At the LDA level, ZrSSe (space group P3m1) shows an energy of formation of -1.52 eV/atom.
Experimentally, NaF (Fm-3m) has a formation enthalpy of -569 kJ/mol (standard enthalpy). According to PET-MAD-S 1.6 (machine-learned potential), sodium fluoride (NaF) (space group No. 216) has an energy of formation of -2.83 eV/atom.
According to LDA, hexagonal Ni2In (space group P63/mmc) (remark: doubtful: it includes the strain energy of another functional's geometry) has an energy of formation of -0.02 eV/atom.
At the rSCAN level, CoSb2O6 (space group P42/mnm) (remark: doubtful: it includes the strain energy of another functional's geometry) shows an energy of formation of -1.60 eV/atom.